Ba3 O9 Sr1 Ta2 [P6_3/m]
functional: r2SCAN
wavenumber shift per unit pressure of the highest-lying mode: 7.4 cm-1/GPa
mode Grüneisen parameter γ of the highest optical phonon: 0.81
lowest Grüneisen parameter among modes from 50 cm-1 upward: -0.8
bulk modulus (K): 89 GPa

Cl1 Fe1 Mo1 O4 [P4/nmm]
functional: r²SCAN+U+rVV10
magnetic moment per atom: 0.0 Bohr magnetons per atom

Bi3 O12 Sb1 W2 [P1], hole transport
functional: r²SCAN+SOC
thermopower S with 1e+18 carriers/cm³ at 600 K: 722 μV K⁻¹
thermopower S with 1e+19 carriers/cm³ at 600 K: 523 μV K⁻¹
thermopower S with 1e+20 carriers/cm³ at 600 K: 325 μV K⁻¹
thermopower S with 1e+21 carriers/cm³ at 600 K: 125 μV K⁻¹

Hg2 Mg1 S1 Se2 [Cmc2_1]
functional: r²SCAN+SOC
remark: The undoped crystal's own electrons and holes change the coefficient by 10 μV/K or more up to 10¹⁸ per cm³ at 900 K, and the second set's often at heavier doping and lower temperature too. Those values hang on the gap, and on giving electrons and holes the same relaxation time. r2SCAN usually makes a gap too narrow. HSE06 gives these bands a gap of 1.21 eV
undoped electrical conductivity over relaxation time along the a axis at 600 K: 0.0027 ×10¹⁸ per Ω m s
undoped electrical conductivity over relaxation time along the a axis at 900 K: 0.059 ×10¹⁸ per Ω m s
intrinsic electrical conductivity in the b direction divided by the relaxation time at 600 K: 0.0025 ×10¹⁸ per Ω m s
intrinsic electrical conductivity in the b direction divided by the relaxation time at 900 K: 0.055 ×10¹⁸ per Ω m s
c-axis electrical conductivity per relaxation time σ/τ of the undoped material at 600 K: 0.0024 ×10¹⁸ per Ω m s
c-axis electrical conductivity per relaxation time σ/τ of the undoped material at 900 K: 0.054 ×10¹⁸ per Ω m s

Ba8 Bi4 O17 [P1]
functional: r2SCAN
remark: signs depend on the cell's orientation
piezoelectric coefficient e11: -0.09 C m⁻²
piezoelectric coefficient e12: 0.22 C m⁻²
piezoelectric coefficient e13: 0.00 C m⁻²
piezoelectric coefficient e14: -0.02 C m⁻²
piezoelectric coefficient e15: 0.00 C m⁻²
piezoelectric coefficient e16: 0.02 C m⁻²

Bi1 Se2 [C2/m], free carriers (electrons)
functional: r²SCAN+SOC
remark: The undoped crystal's own electrons and holes change the coefficient by 10 μV/K or more up to 10¹⁹ per cm³ at 600 K and up to 10¹⁹ at 900 K, and the second set's often at heavier doping and lower temperature too. Those values hang on the gap, and on giving electrons and holes the same relaxation time. r2SCAN usually makes a gap too narrow. HSE06 gives these bands a gap of 0.45 eV
peak τ-scaled power factor σS²/τ at 300 K: 5.2 ×10¹⁰ W/(m K² s)
peak τ-scaled power factor σS²/τ at 600 K: 15 ×10¹⁰ W/(m K² s)
peak τ-scaled power factor σS²/τ at 900 K: 25 ×10¹⁰ W/(m K² s)

B2 S6 Sn1 Sr1 [R-3]
functional: r2SCAN
rms atomic displacement of strontium per Cartesian direction at 0 K: 0.049 angstrom
rms atomic displacement of tin per Cartesian direction at 0 K: 0.039 angstrom
rms atomic displacement of boron per Cartesian direction at 0 K: 0.062 angstrom
rms atomic displacement of sulfur per Cartesian direction at 0 K: 0.060 angstrom

Ca1 O6 Sr5 [C2/m], at 600 K
functional: r2SCAN
κ_ph: 3.2 W/(m·K)
k_L (no isotope scattering): 3.2 W/(m·K)
κ_L at 100 nm grain size: 2.3 W/(m·K)
thermal diffusivity of the lattice: 1.3 mm²/s
isochoric heat capacity per unit volume: 2.42 MJ/(m³ K)
specific-heat-weighted anharmonic phonon linewidth in percent of frequency: 7.6

Ba1 F4 O1 Ti1 [Pbcm], at 300 K
functional: r2SCAN
cutoff frequency for 50% of the phonon heat transport: 57 cm-1
cutoff frequency for 90% of the phonon heat transport: 584 cm-1

Ge1 Mn1 Pd1 [P-62m], 3d core orbital of palladium, reference: palladium, in space group 225
functional: r2SCAN
binding energy below the Fermi energy: 336.91 eV
core-level shift: 1.83 eV
ΔBE (initial-state contribution): 1.21 eV
screening contribution to ΔE_B: 0.62 eV

Sr2CaIn2As4 [C2/m]
functional: HSE06+SOC
600 K intrinsic carrier concentration: 4.1e+16 cm^-3
900 K intrinsic carrier concentration: 8.7e+17 cm^-3

Al2 O6 Sr1 Te1 [C2/c]
functional: r2SCAN
rms displacement u_rms of Sr along [100] at T = 298 K: 0.095 angstrom
b-axis RMS displacement of Sr at 298 K: 0.085 angstrom
Sr c-axis RMS displacement at 298 K: 0.075 angstrom
rms displacement u_rms of Al along [100] at T = 298 K: 0.072 angstrom
b-axis RMS displacement of Al at 298 K: 0.080 angstrom
Al c-axis RMS displacement at 298 K: 0.068 angstrom